DFT-PBEsol run on ordered PbZr₀.₅Ti₀.₅O₃ (space group P4/mmm, no. 123), started as Cmmm finished: E − E(P4/mmm) = 0.00 meV per atom